crystal & symmetry & system & theory & result \\
\hline
In$_{3}$Ga$_{3}$PSb$_{5}$ & No. 8 & substitutional Hg on the In site (HgIn) (next to 1 P and 3 Sb), 1 in 9 & PET-OMat-S (machine-learned potential) & ΔE$_{sub}$ 0.65 eV \\
ScRhCoIn & F-43m & - & HSE & calculated electronic band gap 0.00 eV \\
Zr2Ni2GaSb & I-42d & (110) surface, 6.3 Å film & MACE-MPA-0 (machine-learned potential) & E$_{surf}$ 1.54 J/m2 \\
CaZrO3 & Cmcm & (010) surface, 10.3 Å film & HSE & electron affinity 1.15 eV \\
Zr$_{6}$NbBi & No. 38 & - & vdW-DF2 & volume per atom 24.3 A^3/atom \\
Mn$_{6}$Co$_{5}$Ni & No. 71 & - & HSE & calculated electronic band gap 0.00 eV \\
Rb$_{3}$LuF$_{6}$ & No. 12 & - & GGA-PBEsol & Debye temperature from elastic constants 157.2 K \\
MgAu$_{2}$Sn & No. 123 & substitutional Li on the Au site (LiAu), 1 in 16 & GGA-PBEsol & average DOS within approximately ±0.4 eV of the Fermi level 0.345 states/eV per atom \\